Computed values

Calculations on Cu$_2$CdIn$_2$Se$_3$S$_2$ (space group Cm) with r2SCAN yield a mean Cd-site bond distance (CN = 4) of 2.624 Å. Calculations on CdGa2Se2Te2 (space group C2) with PBEsol yield a mean Cd-site bond distance (CN = 4) of 2.730 Å. Calculations on Cd$_2$Zn$_2$SeTe$_3$ (space group Cm) with r2SCAN yield a mean Cd-site bond distance (CN = 4) of 2.780 Å. Calculations on Cu$_2$CdSiSeTe$_3$ (space group Cm) with r2SCAN yield a mean Cd-site bond distance (CN = 4) of 2.800 Å.